bare Mo(110), diethylzinc adsorbed, 1.12 nm² cell
functional: transition-state theory on r2SCAN+rVV10
Arrhenius activation energy of molecular desorption (250 °C): 2.00 eV
log10 of the prefactor of molecular desorption in s⁻¹ (250 °C): 17.2
log10 of the rate constant of molecular desorption in s⁻¹ (150 °C): -6.7
log10 of the rate constant of molecular desorption in s⁻¹ (250 °C): -2.1
log10 of the rate constant of molecular desorption in s⁻¹ (350 °C): 1.0
log10 of the rate constant of molecular desorption in s⁻¹ (450 °C): 3.2

monoclinic Sn4Ni3 in C2/m, No. 12, r2SCAN-relaxed structure, b < c < a
functional: PBEsol + Boltzmann transport with a constant relaxation time
remark: the same calculation in r2SCAN missed its lab check on Hall coefficients for a constant mean free path; so anisotropic that a polycrystal's value can lie far from the mean
ordinary weak-field Hall coefficient at 295 K (negative if electron-like) (averaged over directions): 3.01 ×10⁻¹⁰ m³/C

polar orthorhombic (Pca21) HfO2 with In on 12.5% of the cation sites and compensating vacancies on 3.12% of the O sites, stress-free, one quasi-random Hf28In4O62 cell
functional: HSE
mean static permittivity (at fixed strain): 21.1
static permittivity along the long axis a (at fixed strain): 18.5
static permittivity along b (at fixed strain): 21.1
static permittivity along the polar axis c (at fixed strain): 23.7

gas-phase dissociative ionization e⁻ + GeMe(OMe)2 → GeMe(OMe) + OCH3⁺ (rearranged) + 2 e⁻
functional: ωB97M-V//ωB97X-D3(BJ)
remark: not checked against measurements
thermochemical threshold energy at 0 K: 9.21 eV

gas-phase ion-pair dissociation e⁻ + SiFI3 → SiFI2⁺ + I⁻ + e⁻
functional: CCSD(T)//ωB97X-D3(BJ)
remark: not checked against measurements
thermochemical threshold energy at 0 K: 7.51 eV

the gas-phase reaction PtMe2(cod) → PtMe2 + cod, cod: 1,5-cyclooctadiene
functional: PBE0-D3(BJ)
shortest Pt-C distance to the leaving ligand in the reactant: 2.199 Å
longest Pt-C distance to the leaving ligand in the reactant: 2.224 Å
total Wiberg-Mayer bond order to the leaving ligand: 1.37
Bader charge on the leaving ligand in the reactant: 0.09 e
electronic dissociation energy to unrelaxed fragments: 324 kJ/mol

vacuum-separated HfO2 (111) slab containing 5 cation planes and constructed from the non-centrosymmetric orthorhombic structure (space group Pca2_1), polar axis c, with 1 × (O²⁻ added on the positive face and O²⁻ taken off on the negative face) per 45 Å² cell
functional: r2SCAN+rVV10
remark: not checked against measurements
mean cation Bader charge in cation layer 1 (counted from the polarization's positive face): 2.61 e
mean cation Bader charge in cation layer 2 (counted from the polarization's positive face): 2.66 e
mean cation Bader charge in cation layer 3 (counted from the polarization's positive face): 2.66 e
mean cation Bader charge in cation layer 4 (counted from the polarization's positive face): 2.66 e
mean cation Bader charge in cation layer 5 (counted from the polarization's positive face): 2.62 e

Al-doped Si3Ge (P-4m2, 1.56% of Ge sites substituted, 1.9×10²⁰ cm⁻³), neutral dopants arranged periodically in an ordered alloy, fixed undoped r2SCAN cell, without spin-orbit interaction
functional: r²SCAN
remark: not checked against measurements
dopant scattering potential for holes (rms matrix element times cell volume, between states 0.40 Å⁻¹ apart and 0.08 eV from the band edge): 200 eV Å³

polar orthorhombic (Pca21) ZrO2 with Sc on 3.12% of the cation sites and Nb on 3.12% of the cation sites, stress-free, one quasi-random Zr30ScNbO64 cell, single domain, axis 1 the long one and 3 along the polarization as counted from fluorite
functional: LDA
remark: not checked against measurements
elastic constant C11: 400 GPa
elastic constant C22: 391 GPa
elastic constant C33: 372 GPa
elastic constant C23: 132 GPa
elastic constant C13: 127 GPa
elastic constant C12: 164 GPa

reaction HfS(g) + e⁻ → Hf⁺(g) + S⁻(g) + e⁻
functional: B2GP-PLYP-D3(BJ)//ωB97X-D3(BJ)
remark: not checked against measurements; includes a large, rough spin-orbit shift; an atom's spin-orbit lowering may be too small
thermochemical threshold energy at 0 K: 10.59 eV

gaseous RuF3(NH2), name: amidotrifluororuthenium
functional: PBE0-D3(BJ)//ωB97X-D3(BJ)
remark: a ground state's spin is unsure
electronic energy of the singlet relative to the quintet: 0.29 eV
electronic energy of the triplet relative to the quintet: 0.23 eV

In-Ga-Zn oxide (amorphous, 3:1:2 metal atomic ratio), Zn atom (bonded to 4 O; 3.38 Å from the defect) at an O vacancy holding two H (charge +2; as one H on metal and a hydroxyl; the missing O was bonded to 2 In and 1 Ga; nearest metals In at 2.1 Å, In at 2.4 Å, Ga at 2.4 Å, Ga at 3.2 Å and Zn at 3.5 Å)
functional: LAK on r2SCAN geometries
remark: such values missed their lab check; a learned potential made the glass; the sign means little, as η is near 1
quadrupole coupling C_Q of ⁶⁷Zn: 38.8 MHz